Simulation summary

α-SnSe (Pnma), sheet, 4 layers; rev-vdW-DF2; mean nearest-neighbour distance: 2.764 Å; out-of-plane distance between the outermost atoms: 20.42 Å; average spacing between neighboring layers: 5.824 Å
NaGaSe2 (I4/mcm), neutral Na-on-Ga antisite, 32-atom cell; PBEsol; calculated largest gap near EF: 1.755 eV; calculated energy separation between the highest filled and lowest empty states: 0.000 eV
In4TeSeS2 (P3m1), Sb substituting for S (site 2 of 2), 1 in 8; PBE+D3(BJ); cell length a: 4.076 Å; unit-cell edge length c: 16.68 Å; ⟨dNN⟩ (dopant site, 3-fold coordination): 2.768 Å; atomic volume change ΔΩ/Ω0: 2.125 %
tetragonal AgIn (P4/mmm, no. 123); PBE; DOS near EF (about ±0.4 eV): 0.346 states/eV per atom; ΔE_mix vs. I4/mmm In and I4/mmm Ag: 18.44 meV atom⁻¹
Lu2TaNbO8 (P2), neutral Ta-on-Lu antisite (site 1 of 2), 24-atom cell; PBE; average nearest-neighbor outward relaxation at the defect site: -0.072 Å; maximum atomic displacement in the host lattice: 0.359 Å
α-germanium nitride, nitrogen-site carbon (site 3 of 4), substituted fraction x = 1/16; PBE; total spin magnetic moment of the cell: 1 Bohr magnetons; largest on-site spin moment: 0.846 Bohr magnetons
orthorhombic Al3NiCoRh (Immm, no. 71), neutral cobalt-on-rhodium antisite defect, simulation box of 24 atoms; PBEsol; maximum atomic displacement in the host lattice: 0.058 Å
tetragonal Ge4Si (I-4m2, no. 119), neutral germanium vacancy (site 1 of 5), supercell of 50 atoms, under silicon-rich conditions; PET-OMat-S (machine-learned potential); E_form: 3.36 eV
cubic Y2MgSe4 (Fd-3m, no. 227); PBE; cell length a: 11.68 Å; vs measured: a = 11.57 Å (spinel)
NbSiC2 (R3m), neutral Si vacancy, 28-atom cell, from the pure elements; MACE-MPA-0 (machine-learned potential) (remark: doubtful: it relaxed to a cell whose proportions differ from the given one's by over 8%); E_form: 4.70 eV
rhombohedral AlBN2 (R3m, no. 160), (11-20) facet, 8.6 Å thin film; PBE; mean nearest-neighbour distance: 1.598 Å; height difference between the highest and lowest nuclei in the film: 7.469 Å; minimum interatomic distance: 1.464 Å
rhombohedral MoAsF (R3m, no. 160), 2D form, 2-layer slab; PBE+D3(BJ) (remark: doubtful); IP: 5.74 eV
tetragonal Ni5PtMn2 (P4/mmm, no. 123); r2SCAN; cell length a: 3.635 Å; unit-cell edge length c: 7.201 Å
triclinic Sn2Hf2SeS7 (P1, no. 1); MACE-MPA-0 (machine-learned potential); bulk elastic modulus: 68 GPa
cubic strontium titanate, titanium-site vanadium, dopant: V, 25%; HSE06; calculated largest gap near EF: 2.059 eV; calculated energy separation between the highest filled and lowest empty states: 0.000 eV; total spin magnetic moment of the cell: 1 Bohr magnetons; largest on-site spin moment: 0.856 Bohr magnetons; vs measured: undoped SrTiO3 (Pm-3m): band gap 3.2 eV (298 K)
C15 Ir2La, iridium-site copper, dopant: Cu, 25%; WC; DOS near EF (about ±0.4 eV): 0.738 states/eV per atom